Calculated properties

With DFT-HSE06, we obtain for yttrium replacing gallium ($\mathrm{Y_{Ga}}$) in luzonite Ga$_3$AlAs$_4$ (No. 215) (ordered phase of the alloy) a distance from the Y atom to its nearest neighbour, As (charge 0) of 2.72 Å and a displacement of the Y atom from the lattice site (charge 0) of 0.05 Å.